r2SCAN run on Co4LaCaGe4 (P4/mmm) finished: formation energy = -0.46 eV per atom
HSE06 run on Cd3Hg2Se2Te3 (Cm) finished: formation energy = -0.48 eV per atom